{"formula": "orthorhombic trisodium antimonide (Na3Sb)", "sg": "Pmm2", "xc": "PBEsol+D3(BJ)", "remark": "doubtful", "mean Fermi velocity [10⁵ m/s]": 6.690}
{"formula": "Ag3Zn", "sg": "Pm-3m", "xc": "rSCAN", "mean Fermi velocity [10⁵ m/s]": 12.55}
{"formula": "tetragonal ZnSiSb2", "sg": "P4/mmm", "xc": "WC", "mean Fermi velocity [10⁵ m/s]": 10.40}
{"formula": "tetragonal CoAgAl", "sg": "I4mm", "case": "uniaxial strain ∥ [001]: +1.6%, transverse dimensions constant", "xc": "DFT-PBE", "mean Fermi velocity [10⁵ m/s]": 4.327, "energy relative to the unstrained cell [meV/atom]": 1.516, "uniaxial stress, positive in tension [GPa]": 2.248}